Computed values

1. PdRh₃Zr₄ [Pm]: DFT-r2SCAN nearest-neighbour bond length d(Zr–Rh) 2.61 Å, nearest-neighbour bond length d(Zr–Pd) 2.72 Å